Relaxed structures from a DFT study of these cases:
- a 2-atom In cluster on Si(111), with one CH3 on each top Si atom
- a single In adatom on Si(111), with one CH3 on each top Si atom
- a 3-atom In cluster on Si(111), with one CH3 on each top Si atom
- a 4-atom In cluster on Si(111), with one CH3 on each top Si atom
- a 5-atom In cluster on Si(111), with one CH3 on each top Si atom
- a 6-atom In cluster on Si(111), with one CH3 on each top Si atom

They can include metastable forms and reference structures, such as a clean host or a free molecule. Learned potentials proposed many of the starting structures, and made any amorphous part.

A slab (C9H36In5Si54, net moment 1 μB), relaxed in r2SCAN+rVV10 with the first 27 atoms held:
104
Lattice="11.531 0 0 -5.7655 9.9861 0 0 0 29.4" pbc="T T F"
H 1.919 1.111 2
H 5.762 1.111 2
H 9.606 1.111 2
H -0.003 4.44 2
H 3.841 4.44 2
H 7.684 4.44 2
H -1.925 7.769 2
H 1.919 7.769 2
H 5.762 7.769 2
Si 1.919 1.111 3.496
Si 5.762 1.111 3.496
Si 9.606 1.111 3.496
Si -0.003 4.44 3.496
Si 3.841 4.44 3.496
Si 7.684 4.44 3.496
Si -1.925 7.769 3.496
Si 1.919 7.769 3.496
Si 5.762 7.769 3.496
Si 3.841 0.002 4.28
Si 7.684 0.002 4.28
Si 11.528 0.002 4.28
Si 1.919 3.33 4.28
Si 5.762 3.33 4.28
Si 9.606 3.33 4.28
Si -0.003 6.659 4.28
Si 3.841 6.659 4.28
Si 7.684 6.659 4.28
Si -0.003 0.004 6.633
Si 3.837 0.004 6.633
Si 7.683 0.004 6.633
Si 1.917 3.33 6.631
Si 5.759 3.333 6.634
Si 9.605 3.332 6.633
Si -0.006 6.659 6.632
Si 3.839 6.66 6.633
Si 7.681 6.661 6.634
Si -0.007 2.223 7.428
Si 3.835 2.224 7.428
Si 7.68 2.225 7.423
Si 1.914 5.549 7.422
Si -1.931 5.552 7.428
Si 5.758 5.553 7.431
Si -3.851 8.881 7.431
Si -0.009 8.881 7.419
Si 3.839 8.882 7.423
Si -0.002 2.228 9.782
Si 3.833 2.229 9.782
Si 7.68 2.231 9.776
Si 1.915 5.546 9.773
Si -1.929 5.554 9.782
Si 5.756 5.558 9.786
Si -3.852 8.885 9.786
Si -0.011 8.883 9.77
Si 3.843 8.884 9.775
Si 1.913 7.772 10.545
Si 1.914 1.117 10.589
Si 5.756 1.117 10.563
Si 9.599 1.12 10.566
Si -0.01 4.447 10.582
Si 3.834 4.447 10.585
Si 7.675 4.449 10.581
Si -1.931 7.774 10.576
Si 5.756 7.776 10.589
C 1.914 7.763 12.45
C 1.914 1.116 12.494
C 5.757 1.111 12.471
C 9.591 1.127 12.478
C -0.012 4.445 12.486
C 3.824 4.447 12.491
C 7.671 4.439 12.487
C -1.918 7.772 12.484
C 5.75 7.781 12.493
H 9.994 2.072 12.85
H 2.548 6.956 12.826
H 0.905 7.621 12.844
H 2.532 0.307 12.888
H 6.379 0.299 12.856
H 10.201 0.315 12.88
H 0.904 0.984 12.888
H 4.747 0.979 12.865
H 8.574 1.007 12.861
H 2.304 2.057 12.886
H 6.151 2.051 12.862
H 0.598 3.631 12.881
H 4.422 3.625 12.888
H 8.302 3.632 12.868
H -1.021 4.329 12.886
H 2.809 4.338 12.88
H 6.663 4.295 12.879
H 0.388 5.38 12.884
H 4.234 5.379 12.887
H 8.056 5.378 12.89
H -1.317 6.942 12.863
H 6.37 6.974 12.889
H -2.925 7.67 12.891
H 4.742 7.65 12.891
H -1.495 8.705 12.868
H 2.296 8.704 12.85
H 6.141 8.722 12.884
In 9.135 2.402 15.815
In 1.919 6.685 15.81
In -0.732 7.903 15.919
In 2.75 9.428 15.924
In 5.907 0.644 15.984

A slab (C9H36In5Si54, net moment 1 μB), relaxed in r2SCAN+rVV10 with the first 27 atoms held:
104
Lattice="11.531 0 0 -5.7655 9.9861 0 0 0 29.4" pbc="T T F"
H 1.919 1.111 2
H 5.762 1.111 2
H 9.606 1.111 2
H -0.003 4.44 2
H 3.841 4.44 2
H 7.684 4.44 2
H -1.925 7.769 2
H 1.919 7.769 2
H 5.762 7.769 2
Si 1.919 1.111 3.496
Si 5.762 1.111 3.496
Si 9.606 1.111 3.496
Si -0.003 4.44 3.496
Si 3.841 4.44 3.496
Si 7.684 4.44 3.496
Si -1.925 7.769 3.496
Si 1.919 7.769 3.496
Si 5.762 7.769 3.496
Si 3.841 0.002 4.28
Si 7.684 0.002 4.28
Si 11.528 0.002 4.28
Si 1.919 3.33 4.28
Si 5.762 3.33 4.28
Si 9.606 3.33 4.28
Si -0.003 6.659 4.28
Si 3.841 6.659 4.28
Si 7.684 6.659 4.28
Si 3.835 0.005 6.632
Si 7.681 0.004 6.631
Si 11.527 0.004 6.631
Si 1.917 3.33 6.632
Si 5.759 3.332 6.633
Si 9.604 3.331 6.633
Si -0.006 6.66 6.631
Si 3.837 6.659 6.631
Si 7.681 6.661 6.633
Si -0.007 2.224 7.427
Si 3.836 2.224 7.429
Si 7.678 2.224 7.426
Si -1.93 5.552 7.424
Si 1.913 5.55 7.424
Si 5.756 5.553 7.426
Si -3.853 8.881 7.427
Si -0.011 8.882 7.419
Si 3.837 8.881 7.416
Si -0.002 2.228 9.78
Si 3.834 2.229 9.784
Si 7.68 2.228 9.779
Si 1.913 5.548 9.776
Si -1.93 5.554 9.775
Si 5.755 5.555 9.778
Si -3.853 8.884 9.78
Si -0.015 8.884 9.768
Si 3.843 8.883 9.765
Si 1.913 7.778 10.54
Si 1.913 1.115 10.583
Si 5.755 1.115 10.571
Si 9.603 1.114 10.561
Si -0.013 4.447 10.58
Si 3.833 4.449 10.584
Si 7.676 4.45 10.572
Si -1.935 7.772 10.573
Si 5.755 7.774 10.579
C 1.894 7.779 12.448
C 1.909 1.113 12.489
C 5.748 1.106 12.482
C 9.587 1.089 12.468
C -0.02 4.441 12.485
C 3.823 4.452 12.489
C 7.67 4.452 12.474
C -1.939 7.771 12.476
C 5.738 7.777 12.485
H 8.566 0.942 12.83
H 2.494 6.957 12.843
H 0.867 7.661 12.803
H 2.291 8.715 12.848
H 2.519 0.297 12.881
H 6.366 0.289 12.867
H 10.205 0.28 12.861
H 0.898 0.991 12.88
H 4.735 0.978 12.868
H 2.309 2.05 12.881
H 6.143 2.047 12.873
H 9.957 2.031 12.879
H 0.605 3.636 12.876
H 4.439 3.643 12.886
H 8.302 3.653 12.868
H -1.03 4.303 12.876
H 2.811 4.324 12.877
H 6.663 4.301 12.867
H 0.364 5.383 12.883
H 4.215 5.392 12.883
H 8.045 5.397 12.871
H -1.327 6.96 12.877
H 6.344 6.962 12.884
H -2.95 7.649 12.87
H 4.724 7.657 12.87
H -1.543 8.708 12.872
H 6.139 8.713 12.878
In 7.876 1.868 15.591
In 1.188 7.335 15.652
In -0.475 9.703 16.028
In 3.623 8.798 16.278
In 7.484 0.306 17.888

A slab (C9H36In5Si54, net moment 1 μB), relaxed in r2SCAN+rVV10 with the first 27 atoms held:
104
Lattice="11.531 0 0 -5.7655 9.9861 0 0 0 29.4" pbc="T T F"
H 1.919 1.111 2
H 5.762 1.111 2
H 9.606 1.111 2
H -0.003 4.44 2
H 3.841 4.44 2
H 7.684 4.44 2
H -1.925 7.769 2
H 1.919 7.769 2
H 5.762 7.769 2
Si 1.919 1.111 3.496
Si 5.762 1.111 3.496
Si 9.606 1.111 3.496
Si -0.003 4.44 3.496
Si 3.841 4.44 3.496
Si 7.684 4.44 3.496
Si -1.925 7.769 3.496
Si 1.919 7.769 3.496
Si 5.762 7.769 3.496
Si 3.841 0.002 4.28
Si 7.684 0.002 4.28
Si 11.528 0.002 4.28
Si 1.919 3.33 4.28
Si 5.762 3.33 4.28
Si 9.606 3.33 4.28
Si -0.003 6.659 4.28
Si 3.841 6.659 4.28
Si 7.684 6.659 4.28
Si -0.002 0.003 6.628
Si 3.84 0.003 6.628
Si 7.686 0.003 6.628
Si -1.924 3.331 6.628
Si 1.918 3.33 6.627
Si 5.762 3.332 6.628
Si -0.003 6.659 6.628
Si 3.841 6.658 6.628
Si 7.684 6.66 6.63
Si -0.002 2.222 7.414
Si 3.84 2.223 7.411
Si 7.685 2.223 7.409
Si 1.919 5.548 7.41
Si -1.925 5.55 7.412
Si 5.763 5.55 7.414
Si -3.847 8.879 7.412
Si -0.003 8.879 7.406
Si 3.843 8.878 7.408
Si -0.001 2.221 9.765
Si 3.838 2.224 9.76
Si 7.685 2.223 9.756
Si -1.925 5.546 9.763
Si 1.917 5.547 9.759
Si 5.76 5.551 9.765
Si -3.85 8.881 9.763
Si -0.003 8.881 9.754
Si 3.844 8.877 9.757
Si 5.762 1.115 10.539
Si 9.606 1.11 10.543
Si -1.925 7.77 10.538
Si 1.92 7.769 10.535
Si 1.921 1.113 10.557
Si -0.003 4.44 10.557
Si 3.839 4.441 10.556
Si 7.683 4.44 10.552
Si 5.763 7.769 10.556
C 5.764 1.125 12.444
C -1.91 7.787 12.449
C 1.923 7.757 12.44
C 1.923 1.117 12.464
C 9.598 1.104 12.45
C -0.004 4.441 12.464
C 3.839 4.444 12.463
C 7.687 4.439 12.459
C 5.767 7.776 12.463
H 10.204 0.288 12.849
H 4.753 1.024 12.844
H 8.582 0.98 12.831
H 9.997 2.042 12.842
H 6.18 2.059 12.827
H 8.297 3.618 12.845
H 2.544 6.942 12.818
H -1.3 6.97 12.842
H 0.91 7.617 12.824
H -1.49 8.731 12.807
H 6.183 8.708 12.849
H 2.53 0.301 12.861
H 6.363 0.307 12.852
H 0.912 1.004 12.858
H 2.33 2.053 12.852
H 0.602 3.624 12.859
H 4.433 3.616 12.857
H -1.016 4.329 12.86
H 2.825 4.344 12.856
H 6.676 4.321 12.855
H 0.403 5.376 12.855
H 4.259 5.373 12.853
H 8.097 5.37 12.854
H 6.368 6.953 12.855
H -2.918 7.685 12.856
H 4.756 7.671 12.862
H 2.305 8.692 12.854
In -1.045 8.43 15.793
In 8.579 2.147 15.885
In 1.385 6.865 15.899
In 5.717 1.012 16.359
In 2.312 9.392 16.744

A slab (C9H36In5Si54, net moment 1 μB), relaxed in r2SCAN+rVV10 with the first 27 atoms held:
104
Lattice="11.531 0 0 -5.7655 9.9861 0 0 0 29.4" pbc="T T F"
H 1.919 1.111 2
H 5.762 1.111 2
H 9.606 1.111 2
H -0.003 4.44 2
H 3.841 4.44 2
H 7.684 4.44 2
H -1.925 7.769 2
H 1.919 7.769 2
H 5.762 7.769 2
Si 1.919 1.111 3.496
Si 5.762 1.111 3.496
Si 9.606 1.111 3.496
Si -0.003 4.44 3.496
Si 3.841 4.44 3.496
Si 7.684 4.44 3.496
Si -1.925 7.769 3.496
Si 1.919 7.769 3.496
Si 5.762 7.769 3.496
Si 3.841 0.002 4.28
Si 7.684 0.002 4.28
Si 11.528 0.002 4.28
Si 1.919 3.33 4.28
Si 5.762 3.33 4.28
Si 9.606 3.33 4.28
Si -0.003 6.659 4.28
Si 3.841 6.659 4.28
Si 7.684 6.659 4.28
Si 3.84 0.002 6.63
Si 7.683 0 6.628
Si 11.527 0.002 6.63
Si 1.918 3.33 6.63
Si 5.761 3.329 6.628
Si 9.606 3.329 6.628
Si -0.001 6.66 6.628
Si 3.838 6.661 6.628
Si 7.684 6.66 6.628
Si -0.004 2.221 7.413
Si 3.84 2.221 7.414
Si 7.683 2.219 7.41
Si -1.923 5.55 7.404
Si 1.918 5.55 7.415
Si 5.759 5.551 7.404
Si -3.848 8.879 7.414
Si -0.004 8.879 7.415
Si 3.84 8.879 7.416
Si -0.005 2.222 9.763
Si 3.84 2.221 9.764
Si 7.682 2.217 9.759
Si -1.918 5.551 9.75
Si 1.918 5.551 9.765
Si 5.753 5.552 9.751
Si -3.848 8.88 9.765
Si 0 8.882 9.767
Si 3.836 8.882 9.768
Si 7.682 4.446 10.513
Si -1.923 7.767 10.543
Si 5.759 7.767 10.546
Si 1.917 1.115 10.552
Si 5.76 1.114 10.56
Si 9.605 1.115 10.56
Si -0.003 4.44 10.554
Si 3.838 4.439 10.554
Si 1.918 7.768 10.561
C 7.685 4.44 12.421
C 1.917 1.118 12.455
C 5.758 1.107 12.465
C 9.602 1.119 12.466
C -0.008 4.445 12.459
C 3.847 4.445 12.46
C -1.934 7.741 12.452
C 1.917 7.768 12.466
C 5.759 7.756 12.455
H 2.536 0.309 12.849
H 8.307 3.618 12.783
H 6.672 4.303 12.805
H 4.247 5.385 12.845
H 8.085 5.374 12.822
H -1.315 6.928 12.838
H 6.378 6.94 12.838
H -2.954 7.595 12.818
H 6.157 8.696 12.844
H 6.379 0.298 12.855
H 10.214 0.306 12.862
H 0.908 0.983 12.85
H 4.748 0.971 12.856
H 8.59 0.995 12.857
H 6.144 2.046 12.867
H 2.308 2.057 12.851
H 10 2.056 12.861
H 0.607 3.636 12.858
H 4.462 3.635 12.859
H -1.017 4.316 12.856
H 2.839 4.324 12.86
H 0.386 5.385 12.85
H 2.523 6.949 12.86
H 4.75 7.63 12.852
H 0.905 7.651 12.858
H -1.56 8.68 12.865
H 2.321 8.703 12.859
In 7.754 3.811 15.628
In -3.859 8.443 15.57
In 5.613 5.721 16.136
In -1.719 5.812 16.128
In -3.842 6.824 17.863

A slab (C9H36In5Si54, net moment 1 μB), relaxed in r2SCAN+rVV10 with the first 27 atoms held:
104
Lattice="11.531 0 0 -5.7655 9.9861 0 0 0 29.4" pbc="T T F"
H 1.919 1.111 2
H 5.762 1.111 2
H 9.606 1.111 2
H -0.003 4.44 2
H 3.841 4.44 2
H 7.684 4.44 2
H -1.925 7.769 2
H 1.919 7.769 2
H 5.762 7.769 2
Si 1.919 1.111 3.496
Si 5.762 1.111 3.496
Si 9.606 1.111 3.496
Si -0.003 4.44 3.496
Si 3.841 4.44 3.496
Si 7.684 4.44 3.496
Si -1.925 7.769 3.496
Si 1.919 7.769 3.496
Si 5.762 7.769 3.496
Si 3.841 0.002 4.28
Si 7.684 0.002 4.28
Si 11.528 0.002 4.28
Si 1.919 3.33 4.28
Si 5.762 3.33 4.28
Si 9.606 3.33 4.28
Si -0.003 6.659 4.28
Si 3.841 6.659 4.28
Si 7.684 6.659 4.28
Si 3.839 0.002 6.631
Si 7.683 0 6.63
Si 11.526 0.002 6.631
Si 1.917 3.331 6.631
Si 5.76 3.33 6.63
Si 9.604 3.329 6.629
Si -0.003 6.66 6.629
Si 3.836 6.661 6.63
Si 7.682 6.66 6.63
Si -0.006 2.222 7.413
Si 3.838 2.221 7.412
Si 7.681 2.219 7.41
Si -1.925 5.55 7.403
Si 1.916 5.55 7.414
Si 5.758 5.551 7.405
Si -3.849 8.879 7.414
Si -0.005 8.879 7.414
Si 3.839 8.88 7.416
Si -0.007 2.223 9.765
Si 3.838 2.222 9.763
Si 7.681 2.217 9.761
Si -1.919 5.551 9.751
Si 1.916 5.552 9.767
Si 5.752 5.553 9.753
Si -3.849 8.881 9.767
Si -0.001 8.882 9.768
Si 3.836 8.883 9.771
Si 7.681 4.447 10.513
Si -1.924 7.767 10.54
Si 5.758 7.768 10.547
Si 1.915 1.116 10.55
Si 5.757 1.114 10.557
Si 9.603 1.117 10.56
Si -0.005 4.441 10.555
Si 3.836 4.439 10.552
Si 1.917 7.769 10.56
C 7.675 4.444 12.422
C -1.935 7.741 12.449
C 1.913 1.121 12.453
C 5.754 1.109 12.462
C 9.598 1.123 12.466
C -0.015 4.446 12.461
C 3.84 4.445 12.456
C 1.916 7.769 12.466
C 5.757 7.759 12.458
H 2.529 0.311 12.85
H 0.903 0.989 12.846
H 2.305 2.059 12.85
H 8.285 3.62 12.799
H 6.654 4.318 12.791
H 4.236 5.385 12.845
H 8.076 5.377 12.824
H -1.311 6.934 12.838
H 6.377 6.945 12.843
H -2.955 7.586 12.812
H 6.151 8.701 12.848
H 6.381 0.306 12.855
H 10.215 0.315 12.865
H 4.744 0.965 12.852
H 8.586 0.992 12.854
H 6.131 2.052 12.863
H 9.987 2.063 12.861
H 0.587 3.629 12.861
H 4.453 3.637 12.86
H -1.028 4.331 12.851
H 2.83 4.323 12.853
H 0.391 5.38 12.853
H 2.522 6.951 12.86
H 4.746 7.63 12.85
H 0.904 7.652 12.857
H -1.571 8.684 12.862
H 2.32 8.704 12.859
In 7.389 3.852 15.63
In -3.757 8.468 15.574
In 5.45 5.983 16.078
In -1.895 5.622 16.179
In -3.937 6.854 17.861

A slab (C9H36In5Si54, net moment 1 μB), relaxed in PBEsol with the first 27 atoms held:
104
Lattice="11.531 0 0 -5.7655 9.9861 0 0 0 29.4" pbc="T T F"
H 1.919 1.111 2
H 5.762 1.111 2
H 9.606 1.111 2
H -0.003 4.44 2
H 3.841 4.44 2
H 7.684 4.44 2
H -1.925 7.769 2
H 1.919 7.769 2
H 5.762 7.769 2
Si 1.919 1.111 3.496
Si 5.762 1.111 3.496
Si 9.606 1.111 3.496
Si -0.003 4.44 3.496
Si 3.841 4.44 3.496
Si 7.684 4.44 3.496
Si -1.925 7.769 3.496
Si 1.919 7.769 3.496
Si 5.762 7.769 3.496
Si 3.841 0.002 4.28
Si 7.684 0.002 4.28
Si 11.528 0.002 4.28
Si 1.919 3.33 4.28
Si 5.762 3.33 4.28
Si 9.606 3.33 4.28
Si -0.003 6.659 4.28
Si 3.841 6.659 4.28
Si 7.684 6.659 4.28
Si 3.841 0.002 6.625
Si 7.685 0.002 6.625
Si 11.529 0.002 6.625
Si -1.924 3.331 6.625
Si 1.918 3.329 6.624
Si 5.762 3.331 6.625
Si -0.003 6.659 6.625
Si 3.841 6.658 6.625
Si 7.684 6.659 6.625
Si -0.003 2.221 7.407
Si 3.841 2.221 7.405
Si 7.685 2.222 7.405
Si 1.918 5.548 7.404
Si 5.763 5.549 7.407
Si -1.925 5.551 7.408
Si -3.846 8.878 7.406
Si -0.003 8.879 7.405
Si 3.841 8.878 7.405
Si 1.919 5.546 9.75
Si -0.002 2.221 9.754
Si 3.841 2.221 9.751
Si 7.685 2.22 9.752
Si -1.924 5.548 9.757
Si 5.763 5.549 9.754
Si -3.848 8.88 9.753
Si -0.001 8.88 9.753
Si 3.844 8.877 9.751
Si 1.92 1.112 10.543
Si 5.762 1.113 10.54
Si 9.606 1.11 10.537
Si -0.002 4.44 10.545
Si 3.841 4.44 10.54
Si 7.685 4.439 10.543
Si -1.924 7.77 10.536
Si 1.921 7.766 10.533
Si 5.764 7.768 10.542
C 1.919 1.118 12.448
C 5.761 1.128 12.446
C 9.601 1.103 12.445
C 3.839 4.442 12.446
C 7.68 4.442 12.45
C 1.923 7.748 12.44
C -1.917 7.784 12.448
C 5.769 7.773 12.447
C -0.004 4.433 12.451
H 2.565 0.322 12.849
H 10.249 0.306 12.84
H 8.582 0.932 12.83
H 0.903 0.961 12.841
H 4.744 0.99 12.846
H 2.289 2.08 12.836
H 6.145 2.088 12.826
H 9.961 2.066 12.841
H 0.641 3.631 12.841
H 4.471 3.63 12.84
H -1.02 4.271 12.845
H 2.82 4.301 12.839
H 6.661 4.29 12.838
H 4.227 5.396 12.837
H 8.054 5.401 12.842
H 2.581 6.949 12.817
H -1.273 6.982 12.843
H 6.409 6.967 12.839
H -2.933 7.642 12.849
H 0.907 7.567 12.828
H 4.753 7.626 12.848
H 6.151 8.73 12.835
H -1.532 8.751 12.816
H 6.394 0.328 12.861
H 8.321 3.64 12.85
H 0.364 5.391 12.853
H 2.271 8.704 12.859
In -1.018 8.383 15.832
In 8.523 2.041 15.94
In 1.432 6.889 15.969
In 5.677 0.933 16.591
In 2.295 9.37 16.988

A slab (C9H36In5Si54, net moment 1 μB), relaxed in rev-vdW-DF2 with the first 27 atoms held:
104
Lattice="11.531 0 0 -5.7655 9.9861 0 0 0 29.4" pbc="T T F"
H 1.919 1.111 2
H 5.762 1.111 2
H 9.606 1.111 2
H -0.003 4.44 2
H 3.841 4.44 2
H 7.684 4.44 2
H -1.925 7.769 2
H 1.919 7.769 2
H 5.762 7.769 2
Si 1.919 1.111 3.496
Si 5.762 1.111 3.496
Si 9.606 1.111 3.496
Si -0.003 4.44 3.496
Si 3.841 4.44 3.496
Si 7.684 4.44 3.496
Si -1.925 7.769 3.496
Si 1.919 7.769 3.496
Si 5.762 7.769 3.496
Si 3.841 0.002 4.28
Si 7.684 0.002 4.28
Si 11.528 0.002 4.28
Si 1.919 3.33 4.28
Si 5.762 3.33 4.28
Si 9.606 3.33 4.28
Si -0.003 6.659 4.28
Si 3.841 6.659 4.28
Si 7.684 6.659 4.28
Si 3.84 0.003 6.636
Si 7.685 0.002 6.636
Si 11.528 0.002 6.636
Si 1.919 3.329 6.635
Si 5.762 3.331 6.637
Si 9.607 3.33 6.636
Si -0.003 6.659 6.636
Si 3.84 6.658 6.636
Si 7.684 6.659 6.637
Si -0.002 2.221 7.43
Si 3.84 2.222 7.429
Si 7.684 2.222 7.427
Si -1.925 5.549 7.428
Si 1.918 5.548 7.428
Si 5.762 5.55 7.431
Si -3.847 8.879 7.429
Si -0.003 8.879 7.424
Si 3.842 8.877 7.425
Si 0 2.221 9.788
Si 3.84 2.222 9.787
Si 7.685 2.221 9.784
Si -1.925 5.546 9.785
Si 1.918 5.546 9.785
Si 5.761 5.55 9.79
Si -3.849 8.88 9.786
Si -0.003 8.88 9.78
Si 3.844 8.876 9.781
Si 1.92 1.112 10.587
Si 5.762 1.112 10.575
Si 9.607 1.109 10.572
Si -0.004 4.439 10.585
Si 3.84 4.44 10.586
Si 7.683 4.44 10.582
Si -1.925 7.768 10.568
Si 1.92 7.768 10.566
Si 5.763 7.769 10.587
C 1.921 1.114 12.504
C 5.764 1.118 12.49
C 9.602 1.101 12.488
C -0.008 4.44 12.501
C 3.839 4.442 12.504
C 7.685 4.442 12.499
C -1.918 7.777 12.486
C 1.92 7.763 12.481
C 5.765 7.774 12.503
H 2.553 0.307 12.902
H 6.389 0.31 12.898
H 10.236 0.295 12.887
H 8.583 0.948 12.875
H 0.905 0.972 12.899
H 4.748 0.989 12.89
H 2.306 2.067 12.896
H 6.158 2.07 12.876
H 9.978 2.055 12.884
H 0.624 3.632 12.899
H 4.459 3.623 12.898
H 8.317 3.632 12.892
H -1.024 4.298 12.898
H 2.82 4.313 12.897
H 6.668 4.301 12.893
H 0.375 5.392 12.897
H 4.237 5.388 12.897
H 8.073 5.392 12.895
H -1.289 6.965 12.879
H 2.565 6.961 12.868
H 6.39 6.96 12.898
H -2.934 7.647 12.888
H 0.903 7.6 12.869
H 4.748 7.642 12.902
H -1.521 8.732 12.861
H 2.281 8.716 12.893
H 6.16 8.722 12.895
In 8.611 2.206 16.028
In -1.114 8.31 15.969
In 1.426 6.816 16.076
In 5.672 0.946 16.579
In 2.369 9.405 16.942

A slab (C9H36In5Si54, net moment 1 μB), relaxed in PBEsol with the first 27 atoms held:
104
Lattice="11.531 0 0 -5.7655 9.9861 0 0 0 29.4" pbc="T T F"
H 1.919 1.111 2
H 5.762 1.111 2
H 9.606 1.111 2
H -0.003 4.44 2
H 3.841 4.44 2
H 7.684 4.44 2
H -1.925 7.769 2
H 1.919 7.769 2
H 5.762 7.769 2
Si 1.919 1.111 3.496
Si 5.762 1.111 3.496
Si 9.606 1.111 3.496
Si -0.003 4.44 3.496
Si 3.841 4.44 3.496
Si 7.684 4.44 3.496
Si -1.925 7.769 3.496
Si 1.919 7.769 3.496
Si 5.762 7.769 3.496
Si 3.841 0.002 4.28
Si 7.684 0.002 4.28
Si 11.528 0.002 4.28
Si 1.919 3.33 4.28
Si 5.762 3.33 4.28
Si 9.606 3.33 4.28
Si -0.003 6.659 4.28
Si 3.841 6.659 4.28
Si 7.684 6.659 4.28
Si 3.84 0.002 6.626
Si 7.684 -0.001 6.625
Si 11.528 0.002 6.626
Si 1.919 3.33 6.626
Si 5.762 3.329 6.625
Si 9.606 3.329 6.624
Si -0.001 6.66 6.624
Si 3.838 6.66 6.624
Si 7.684 6.66 6.625
Si -0.003 2.221 7.407
Si 3.841 2.221 7.408
Si 7.683 2.218 7.403
Si -1.923 5.549 7.398
Si 1.919 5.549 7.408
Si 5.76 5.55 7.399
Si -3.847 8.878 7.409
Si -0.004 8.878 7.409
Si 3.841 8.879 7.409
Si 7.683 2.216 9.75
Si -1.917 5.55 9.743
Si 5.754 5.551 9.744
Si -0.003 2.221 9.754
Si 3.84 2.22 9.755
Si 1.919 5.549 9.755
Si -3.847 8.88 9.757
Si 0 8.881 9.758
Si 3.839 8.881 9.758
Si 1.918 1.114 10.544
Si 5.761 1.113 10.548
Si 9.607 1.115 10.548
Si -0.002 4.439 10.545
Si 3.839 4.438 10.544
Si 7.684 4.445 10.506
Si -1.923 7.766 10.536
Si 1.919 7.767 10.547
Si 5.761 7.766 10.539
C 1.917 1.116 12.447
C -0.005 4.445 12.449
C 3.848 4.444 12.449
C 7.686 4.437 12.415
C -1.933 7.742 12.445
C 5.762 7.756 12.448
C 5.759 1.105 12.453
C 9.603 1.118 12.453
C 1.919 7.768 12.452
H 2.57 0.323 12.846
H 6.417 0.312 12.843
H 0.903 0.944 12.843
H 4.745 0.929 12.844
H 8.587 0.955 12.845
H 2.276 2.079 12.843
H 8.346 3.631 12.781
H 0.648 3.652 12.848
H 6.668 4.26 12.8
H 0.359 5.409 12.841
H 4.215 5.408 12.837
H 8.053 5.395 12.819
H -1.277 6.945 12.834
H 2.563 6.965 12.846
H 6.415 6.954 12.834
H -2.956 7.555 12.815
H 0.903 7.611 12.846
H 4.747 7.591 12.845
H 2.291 8.727 12.846
H 6.129 8.719 12.841
H 10.252 0.321 12.85
H 6.113 2.067 12.86
H 9.968 2.079 12.85
H 4.499 3.651 12.851
H -1.017 4.278 12.852
H 2.835 4.284 12.85
H -1.59 8.704 12.858
In 7.746 3.863 15.624
In -3.863 8.413 15.551
In 5.596 5.729 16.198
In -1.712 5.819 16.186
In -3.846 6.863 17.885

A slab (C9H36In5Si54, net moment 1 μB), relaxed in rev-vdW-DF2 with the first 27 atoms held:
104
Lattice="11.531 0 0 -5.7655 9.9861 0 0 0 29.4" pbc="T T F"
H 1.919 1.111 2
H 5.762 1.111 2
H 9.606 1.111 2
H -0.003 4.44 2
H 3.841 4.44 2
H 7.684 4.44 2
H -1.925 7.769 2
H 1.919 7.769 2
H 5.762 7.769 2
Si 1.919 1.111 3.496
Si 5.762 1.111 3.496
Si 9.606 1.111 3.496
Si -0.003 4.44 3.496
Si 3.841 4.44 3.496
Si 7.684 4.44 3.496
Si -1.925 7.769 3.496
Si 1.919 7.769 3.496
Si 5.762 7.769 3.496
Si 3.841 0.002 4.28
Si 7.684 0.002 4.28
Si 11.528 0.002 4.28
Si 1.919 3.33 4.28
Si 5.762 3.33 4.28
Si 9.606 3.33 4.28
Si -0.003 6.659 4.28
Si 3.841 6.659 4.28
Si 7.684 6.659 4.28
Si 3.841 0.002 6.637
Si 7.684 0 6.636
Si 11.528 0.002 6.637
Si 1.919 3.33 6.637
Si 5.762 3.329 6.636
Si 9.606 3.329 6.635
Si 0 6.66 6.635
Si 3.839 6.66 6.635
Si 7.685 6.66 6.636
Si -0.003 2.221 7.429
Si 3.841 2.221 7.429
Si 7.684 2.218 7.427
Si -1.922 5.55 7.421
Si 1.919 5.55 7.431
Si 5.761 5.55 7.421
Si -3.846 8.879 7.43
Si -0.003 8.878 7.431
Si 3.84 8.879 7.431
Si -0.003 2.221 9.786
Si 3.842 2.221 9.786
Si 7.684 2.216 9.783
Si -1.918 5.55 9.774
Si 1.919 5.55 9.789
Si 5.756 5.551 9.775
Si -3.846 8.88 9.787
Si 0.001 8.88 9.79
Si 3.838 8.881 9.79
Si 7.684 4.444 10.546
Si 1.919 1.114 10.58
Si 5.762 1.113 10.587
Si 9.607 1.114 10.587
Si -0.002 4.439 10.583
Si 3.841 4.439 10.583
Si -1.923 7.766 10.572
Si 1.92 7.767 10.588
Si 5.761 7.767 10.574
C 1.918 1.119 12.493
C 5.759 1.106 12.502
C 9.606 1.116 12.503
C -0.005 4.445 12.498
C 3.849 4.445 12.499
C 7.686 4.44 12.463
C -1.929 7.745 12.491
C 1.92 7.768 12.505
C 5.761 7.756 12.493
H 8.332 3.631 12.835
H 6.669 4.279 12.85
H 2.559 0.319 12.89
H 6.401 0.305 12.895
H 10.24 0.31 12.9
H 4.744 0.948 12.895
H 0.905 0.964 12.891
H 8.59 0.971 12.898
H 2.293 2.074 12.889
H 6.128 2.06 12.906
H 9.988 2.068 12.9
H 0.631 3.642 12.898
H 4.485 3.642 12.898
H -1.019 4.296 12.897
H 2.836 4.301 12.901
H 0.375 5.399 12.89
H 4.232 5.4 12.886
H 8.062 5.393 12.864
H -1.286 6.941 12.879
H 6.399 6.945 12.878
H 2.548 6.956 12.899
H -2.95 7.575 12.864
H 0.904 7.629 12.9
H 4.747 7.609 12.891
H -1.569 8.699 12.901
H 2.308 8.718 12.899
H 6.143 8.711 12.885
In -3.863 8.483 15.705
In 7.738 3.78 15.797
In 5.555 5.688 16.367
In -1.682 5.771 16.352
In -3.849 6.881 18.052
